1. L12 GeNi3, arsenic atom occupying a germanium lattice site, with 12.5% arsenic: DFT (LDA) (remark: doubtful: the average over energy may be far from the value at the Fermi level itself, and can even change the other way) density of states within about 0.4 eV of the Fermi level 0.649 states/eV per atom